compound  space group  system  functional  remark  harmonic mean of the directional hole effective masses [m_0]
rhombohedral GeBiSbTe4  R3m  -  PBEsol  -  0.063
AuBr  P42/ncm  sheet, 1 layer  rev-vdW-DF2  doubtful  0.529